{"formula": "Al1 Ge1 Ni4 O8", "sg": "R3m", "case": "start: HSE06", "xc": "DFT (HSE06)", "band gap of the HSE06 run from which G0W0 starts [eV]": 1.86}